Within ωB97M-V//ωB97X-D3(BJ), the pre-reactive complex of the abstraction MoF5 + SiCl3 → MoF4 + SiCl3F in the gas phase (triplet) (remark: not checked against measurements) is found to have a relative enthalpy ΔH at 298 K (isolated reactants taken as zero) of -26.3 kJ mol⁻¹.
NaCl-type MgO supercell (16 f.u.) with 1 Hf substituting for Mg and 1 Mg vacancy (lowest arrangement found, stress-free, space group I4/mmm, pseudocubic axes a ≤ b ≤ c, single domain at 0 K and fixed strain) was studied in LDA (remark: not checked against measurements; r2SCAN+rVV10 misses the rise in permittivity seen in real (Be,Mg)O films), where its secant permittivity along c between ±1 MV/cm equals 11.3, its electric-field-induced polarisation in the c direction at 1 MV/cm equals 0.91 μC/cm² and its stored energy density at 1 MV/cm along the c axis equals 0.45 J/cm³.
lanthanum and yttrium co-doped monoclinic HfO2 (P21/c) on 3.12% and 3.12% of cation sites respectively, with 1.56% of O sites vacant for charge compensation (stress-free, one quasi-random Hf30LaYO63 cell) was studied in r2SCAN+rVV10, where its mean net Bader charge of La equals 2.13 e, its mean net Bader charge of Hf equals 2.72 e, its mean net Bader charge of Y equals 2.24 e and its mean net Bader charge of O equals -1.36 e.
Within a mean-field microkinetic model on r2SCAN+rVV10//rev-vdW-DF2 (worse than guessing on published processes), thermal ALD of MoSi2 on Si-terminated hexagonal MoSi2(10-11) from MoCl5, then SiH3CH3 (doses: 10 Pa for 2 s then 100 Pa for 10 s, with 5 s purges) (remark: this model missed its lab check; some by-products' volatility is assumed; saturation is unsure, as dense layers rebuild the surface; no growth of MoSi2; that may be false, as this functional puts deposition too far uphill) is found to have a net number of Mo atoms deposited per unit area per cycle at 200 °C of -0.070 atoms/nm² and a net number of Si atoms deposited per unit area per cycle at 200 °C of -0.14 atoms/nm².
Within r2SCAN molecular dynamics, the recoil ejection of SO from the surface of monolayer of MoS2, then modified (S replaced by 2 O: 2.9 per nm²) (kick along the outward normal to the group SO as a whole, which has 2 S-O bonds to the surface and whose S lies 0.87 Å below the highest atom, 1.40 nm² cell at 0 K, one trajectory after a recoil of 2.449 eV, the departing fragment being the kicked atoms with any ligands that hung on them, less any that have broken away) (remark: may be off, as the trajectory didn't conserve energy well) is found to have a total on-site magnetic moment of the departing fragment's atoms at 19.81 fs of 0.00 Bohr magnetons, a total on-site magnetic moment of the departing fragment's atoms at 40.81 fs of 0.01 Bohr magnetons, a total on-site magnetic moment of the departing fragment's atoms at 67.81 fs of 0.00 Bohr magnetons, a total on-site magnetic moment of the departing fragment's atoms at 103.81 fs of 0.01 Bohr magnetons, a total on-site magnetic moment of the departing fragment's atoms at 163.81 fs of 0.00 Bohr magnetons and a total on-site magnetic moment of the departing fragment's atoms at 394.8 fs of 0.00 Bohr magnetons.
The band of the torsion of CH3 bonded to three Rh (one mode per cell) at the reacting site after the step InMe3 → InMe2* + Me* on clean Rh(111) (1.0 nm² cell) was studied in rev-vdW-DF2 (remark: not checked against measurements; the product may have lower forms), where its integrated IR absorption intensity per cell, polarised along the surface normal equals 0.0 km/mol.
The etch step (*Ge)(*GeH)2GeH + NF2(g) → (*Ge)(*GeH)2Ge• + NHF2(g) (NF2• taking H) on Ge(110), with one H on each top Ge atom (1.36 nm² cell) was studied in transition-state theory on rev-vdW-DF2//r2SCAN+rVV10 (remark: r2SCAN+rVV10 missed its lab check on barriers; semilocal DFT tends to lower or remove radicals' barriers), where its log10 reaction rate (s⁻¹ per free site, from gas, 1 Torr, 25 °C) equals 3.2, its log10 reaction rate (s⁻¹ per free site, from gas, 1 Torr, 250 °C) equals 2.9 and its log10 reaction rate (s⁻¹ per free site, from gas, 1 Torr, 600 °C) equals 3.0.
A P-on-In antisite neighboring a P-on-In antisite in indium phosphide (charge +1, spin 1/2, about C1 symmetry, nucleus: In with 4 P at 2.54 to 2.67 Å, 2.55 Å from the atom with the most spin) was studied in HSE06 (remark: this charge is never the stable one), where its N↑ − N↓ in the atom's Voronoi cell equals 0.036 electrons, its PAW-sphere s spin population of the atom equals 0.007 electrons, its p-orbital spin population in the atom's PAW sphere equals 0.012 electrons and its integrated d spin density inside the atomic PAW sphere equals 0.008 electrons.
An O atom (bonded to 2 In and 1 Ga; 3.98 Å from the defect) at interstitial H (charge -1; as a hydroxyl; nearest metals Ga at 2.4 Å, In at 2.5 Å, In at 2.8 Å, In at 3.0 Å and In at 3.6 Å) in amorphous In-Ga-Zn oxide (In:Ga:Zn = 3:2:1) was studied in HSE06 on r2SCAN geometries (remark: such values missed their lab check; a learned potential made the glass; it may ionize in a larger cell; metals trap two of the electrons, and in HSE06 such forms are almost never as stable as charge +1), where its ¹⁷O quadrupolar coupling constant C_Q equals 5.81 MHz.
Within r²SCAN, an O atom (bonded to 2 In and 1 Ga; 3.77 Å from the defect) at an O vacancy (charge +2; the missing O was bonded to 2 Ga; nearest metals Ga at 2.2 Å, Ga at 2.7 Å, Ga at 2.9 Å, In at 3.4 Å and In at 3.5 Å) in indium gallium oxide (amorphous, 1 In per 2 Ga) (remark: not checked against measurements; a learned potential made the glass; without the cell's charged background, about 0.2 eV higher per unit of positive charge; with the core hole its sign may differ) is found to have an O 1s binding energy shift without final-state effects, relative to the O average in the defect-free film of -0.13 eV and an O 1s binding energy shift without final-state effects, relative to the same atom in the absence of the defect of 0.03 eV.
Within r2SCAN+rVV10, the reaction O-SiHMe2* + H2O → O-SiMe2(OH)* + H2 (co-reactant's ligand exchange; following O-H* + SiH2Me2 → O-SiHMe2* + H2; the grafted Si is bonded to one O of the surface) on α-cristobalite SiO2(101) with 4.9 single silanols per nm² (1.63 nm² cell) is found to have a lower bound on the magnitude of the unstable-mode frequency at the transition state of 478 cm⁻¹.
Within HSE06, H interstitial in an amorphous In-La mixed oxide (In:La = 5:1 by moles of metal) (mean over 3 sites with 2 In + 1 La around the hydroxyl's O, Fermi level at the conduction band minimum, against ½H2) (remark: a learned potential made the glass; not checked against measurements) is found to have a defect formation energy E^f[X^q] for q = +1 of -0.73 eV.
the reaction HfCpN* + H* → HfN* + CpH* on Hf/N-terminated HfN(100) was studied in RPBE//rev-vdW-DF2 (remark: the saddle is only one stage's, and another may be higher; DFT didn't follow the whole path), where its transition-state energy relative to the separately adsorbed reactants equals 2.33 eV.
Ti replacing Hf neighboring Zr replacing Hf in baddeleyite-type hafnium oxide (charge -1, spin 1/2, about C1 symmetry, nucleus: Zr with 7 O at 2.03 to 2.29 Å, part of the defect, 3.85 Å from the atom with the most spin) was studied in PBEsol on HSE06 geometries, where its N↑ − N↓ in the atom's Voronoi cell equals 0.014 electrons.
Within r²SCAN, Ti occupying an interfacial Si site in the coincidence-matched Si-terminated CoSi2(111)/Ru(0001) heterostructure (substituting for Si 2.5 Å from the interface plane, one solute atom per 0.86 nm², matched at 7:13 surface cells, rotated by 5.2°, Ru strained by 2% and 2%) (remark: not checked against measurements; an idealized interface, with no sites tried inside the Ru) is found to have a solute binding energy relative to a substitutional site in bulk CoSi2, negative if bound of 0.00 eV.
Within r²SCAN, C replacing Si neighboring Hf replacing Si in beta-silicon nitride (#176) (net spin 0 μB at charge -2 and 1 μB at charge -3) (remark: it has rearranged away from the named sites; such values missed their lab check) is found to have a full width at half maximum of the emission band at 0 K for hole capture at charge -3 of 0.61 eV.
MgCp2 adsorbed on fluorinated bixbyite Y2O3(111), with 3.1 bridging F per nm² (coverage 0.52 per nm², intact) was studied in r2SCAN+rVV10 (remark: partly dissociated, with a bond stretched by over 18%), where its surface deformation energy equals 1.92 eV, its adsorbate deformation energy equals 3.58 eV, its adsorbate-surface interaction energy E_int at the adsorbed geometry equals -7.55 eV and its dispersion component of the adsorption energy from the nonlocal correlation functional equals -0.71 eV.
a single Y adatom on monolayer 1T-SnS2 was studied in r2SCAN+rVV10 (remark: may depend on the cell and k-mesh), where its nearest S neighbor distance at the minimum-energy binding site equals 2.57 Å, its adatom z coordinate at its ground-state site, with the clean surface's topmost atom at z = 0 equals 0.95 Å, its net atomic charge from Bader analysis at the most stable site equals 1.84 e and its adatom local spin magnetic moment, magnitude, by Hirshfeld analysis at the energetically most favorable site equals 0.00 Bohr magnetons.
Within RPBE on r2SCAN geometries, Sc replacing Ru in ruthenium monosilicide (#221) (rich limits set by the pure elements or spontaneous vacancies, ignoring other compounds) (remark: not checked against measurements; may not be converged with the cell's size) is found to have a defect formation energy of dissolved Sc, Ru-rich chemical potentials, bulk Sc reference of 1.09 eV and a defect formation energy of dissolved Sc, Si-rich chemical potentials, bulk Sc reference of 0.62 eV.
gaseous Mg(OH)(dmap) (name: (1-dimethylamino-2-propoxo)(hydroxo)magnesium) was studied in PBE0-D3(BJ)//ωB97X-D3(BJ) (remark: not checked against measurements; the ion is at best metastable; a dipole-bound anion wouldn't show in this basis), where its EA_adiab equals -0.01 eV.
Pt replacing Al in aluminum nitride (charge -1, spin 1, about Cs symmetry, nucleus: Pt with 4 N at 2.11 to 2.17 Å, part of the defect and with the most spin) was studied in r2SCAN on HSE06 geometries (remark: transition-metal guests' couplings missed their lab check; the orbital term is left out, and may be large; in a test radical the isotropic part was over 25% off the all-electron value), where its anisotropic ¹⁹⁵Pt hyperfine coupling constant b (A∥ = a + 2b) equals -85.8 MHz.
Within ωB97X-D3(BJ), the ligand redistribution Ta(CH3O)5(g) + AlCl3(g) → Ta(CH3O)4Cl(g) + Al(CH3O)Cl2(g) is found to have a change in entropy from reactants to products at 298 K and 1 bar of 8.4 J/(mol K) and a zero-point vibrational energy contribution to the heat of reaction of 2.2 kJ mol⁻¹.
Within r²SCAN, Li substituting for Ga at a mixed (a+c) threading dislocation in gallium nitride (#186) (Burgers vector 1/3⟨11-23⟩, line along [0001], glide plane (1-100), lowest core structure found, one defect per 10.4 Å of line) is found to have a Li nearest-neighbour distance at the dislocation core (q = 0) of 1.90 Å, a Löwdin charge on Li at the dislocation core in charge state 0 of 0.82 e, a distance of the lowest-energy site from the dislocation core centre, charge state 0 of 4.0 Å and a ΔV/V (Voronoi) of its most favorable site in the clean core (q = 0) of 8.5 %.
Within LAK on r2SCAN geometries, a Zn atom (bonded to 4 O at 1.91 to 2.04 Å) in In-Ga-Zn oxide (amorphous, 2:1:2 metal atomic ratio) (defect-free, quenched sample 5) (remark: such values missed their lab check; a learned potential made the glass) is found to have a C_Q (e²qQ/h) of ⁶⁷Zn of 16.3 MHz.